{"compound": "Mn5B2As", "space_group": "I4/mcm", "method": "PBE", "volume [Å³ per atom]": 10.4}
{"compound": "Sn4Ge3C", "space_group": "P-43m", "system": "under 1.5 GPa pressure", "method": "PBE", "volume [Å³ per atom]": 25.5}